1. Na6SbO5I [F-43m]: r2SCAN shifted to the HSE06 gap onset of direct absorption at 10 per μm 4.14 eV, direct absorption at 589 nm 0.00 per μm, efficiency of an ideal solar cell 0.5 μm thick by direct absorption 4.5 %
2. PtAuTeO6 [C2/c]: r2SCAN shifted to the HSE06 gap onset of direct absorption at 10 per μm 1.91 eV, direct absorption at 589 nm 57 per μm, efficiency of an ideal solar cell 0.5 μm thick by direct absorption 24.4 %
3. cubic Cl3CsSr: r2SCAN+rVV10 shifted to the HSE06 gap onset of direct absorption at 10 per μm 7.45 eV, direct absorption at 589 nm 0.00 per μm, efficiency of an ideal solar cell 0.5 μm thick by direct absorption 0.0 %
4. cubic Cs2F6IrTl [Fm-3m]: r2SCAN shifted to the HSE06 gap + spin-orbit coupling onset of direct absorption at 10 per μm 6.18 eV, direct absorption at 589 nm 0.00 per μm, efficiency of an ideal solar cell 0.5 μm thick by direct absorption 0.2 %
5. Fr3CrH6 [Fm-3m]: r2SCAN shifted to the HSE06 gap onset of direct absorption at 10 per μm 5.41 eV, direct absorption at 589 nm 0.00 per μm, efficiency of an ideal solar cell 0.5 μm thick by direct absorption 0.0 %
6. cubic Cl6Fr2Np [Fm-3m]: r2SCAN+rVV10 shifted to the HSE06 gap onset of direct absorption at 10 per μm 5.12 eV, direct absorption at 589 nm 0.00 per μm, efficiency of an ideal solar cell 0.5 μm thick by direct absorption 0.2 %
7. cubic HgO12Tl4U3 [Im-3m]: r2SCAN shifted to the HSE06 gap onset of direct absorption at 10 per μm 3.87 eV, direct absorption at 589 nm 0.00 per μm, efficiency of an ideal solar cell 0.5 μm thick by direct absorption 1.5 %
8. Ba2LaNbO6 [Pn-3]: r2SCAN shifted to the HSE06 gap onset of direct absorption at 10 per μm 5.42 eV, direct absorption at 589 nm 0.00 per μm, efficiency of an ideal solar cell 0.5 μm thick by direct absorption 0.0 %